formula, space group, case, method, remark, surface energy [J/m²]
Sr4IrO6, #167, (10-10) surface, r2SCAN, -, 1.11
double perovskite strontium nickel tungstate, #87, (001) surface, r2SCAN, -, 1.33
BaAu3Cd2, Pnma, (001) surface, r2SCAN, -, 0.70
NbOsB, #55, (210) surface, r2SCAN, -, 3.40
alpha-LiSiON, -, (010) surface, r2SCAN, -, 0.74
YMgIn, #189, (10-10) surface, r2SCAN, -, 1.20
HgCdTe2, #160, (01-18) surface, r2SCAN+rVV10, -, 0.31
Ba3TiTa4O15, #7, (010) surface, r2SCAN, perhaps lowered by a distortion, 1.03